{"compound": "Y7Th2C3N3F6", "space_group": "#156", "method": "DFT (r2SCAN)", "bulk modulus B [GPa]": 133}
{"compound": "GaAlO3", "space_group": "R3c", "method": "DFT (r2SCAN)", "crystallographic density Dx [g/cm3]": 5.32, "energy relative to the most stable decomposition products [meV atom⁻¹]": 15, "cohesive energy per atom [eV/atom]": 5.67}
{"compound": "TeS2", "space_group": "#147", "method": "rev-vdW-DF2", "heat of formation [eV/atom]": 0.02}
{"compound": "LaAl3", "space_group": "#194", "method": "DFT (r2SCAN)", "heat of formation [eV/atom]": -0.43}
{"compound": "La8CuNi3O16", "space_group": "C2/m", "method": "r2SCAN+U", "remark": "the magnetic order is undecided", "magnetic moment [μB/atom]": 0.04}
{"compound": "RaMo6O12", "space_group": "#1", "method": "hybrid DFT (HSE06)", "heat of formation [eV/atom]": -2.00}
{"compound": "Mg15Pt16", "space_group": "#123", "system": "no spin", "method": "DFT (r2SCAN)", "crystallographic density Dx [g/cm3]": 11.87, "cohesive energy per atom [eV/atom]": 4.61, "density of states at the Fermi energy [per eV per atom]": 0.236}
{"compound": "ScMn6Sn7", "space_group": "#160", "method": "DFT (r2SCAN)", "cell volume per atom [Å^3/atom]": 20.1}
{"compound": "RbNaGe2O5", "space_group": "P21", "method": "derived from HSE06, and from the study of self-trapping (r2SCAN, with the carrier's self-interaction removed), with any spin-orbit correction", "computed separation of the self-trapped hole level from the CBM (any SOC correction included in the gap) [eV]": 2.31}
{"compound": "Zn3HfZr5N9", "space_group": "#8", "method": "DFT (r2SCAN)", "cell volume per atom [Å^3/atom]": 12.2}
{"compound": "Na2CaTaAs3", "space_group": "Pnma", "method": "DFT (r2SCAN)", "modulus of rigidity (G) [GPa]": 19, "Young's modulus [GPa]": 48}
{"compound": "Zr2B2Cl", "space_group": "P63/mmc", "method": "r2SCAN, for its lowest face", "surface energy γ [J/m^2]": 0.09, "electron work function [eV]": 4.15}
{"compound": "Zr3P", "space_group": "#86", "system": "(210) facet", "method": "DFT (r2SCAN)", "E_surf [J/m^2]": 1.93}
{"compound": "HfFeSb", "space_group": "#216", "method": "DFT (r2SCAN)", "heat of formation [eV/atom]": -0.33}
{"compound": "MgGe3Se6", "space_group": "#146", "method": "DD-r2SCANH with spin-orbit coupling", "computed bandgap [eV]": 0.71}
{"compound": "ThRh3Au2", "space_group": "#65", "method": "DFT (r2SCAN)", "crystallographic density Dx [g/cm3]": 14.83, "cohesive energy per atom [eV/atom]": 5.29, "density of states at the Fermi energy [per eV per atom]": 0.839}
{"compound": "Rb2Ge2Se5", "space_group": "#121", "method": "r2SCAN+rVV10, without spin-orbit coupling, averaged at 300 K, over all directions", "average hole effective mass [m_e]": 1.10}
{"compound": "TaV2In2C2", "space_group": "#164", "method": "DFT-PBEsol", "bulk modulus B [GPa]": 161}
{"compound": "Zr4PtC3", "space_group": "#194", "method": "DFT (r2SCAN)", "crystallographic density Dx [g/cm3]": 8.42, "energy relative to the most stable decomposition products [meV atom⁻¹]": 70, "cohesive energy per atom [eV/atom]": 7.39, "density of states at the Fermi energy [per eV per atom]": 0.32}
{"compound": "NaAlS2", "space_group": "#166", "method": "r2SCAN+rVV10", "magnetic moment [μB/atom]": 0.00}
{"compound": "PdPtTl2", "space_group": "Cmcm", "method": "DFT (r2SCAN)", "heat of formation [eV/atom]": -0.12}
{"compound": "BaTiN2", "space_group": "Pbca", "system": "(001) surface", "method": "DFT (r2SCAN)", "E_surf [J/m^2]": 1.30}
{"compound": "TaIrSn", "space_group": "#115", "method": "DFT (r2SCAN)", "cell volume per atom [Å^3/atom]": 20.0}
{"compound": "NaBa2La2Zn12", "space_group": "#139", "method": "r2SCAN+rVV10", "magnetic moment [μB/atom]": 0.00}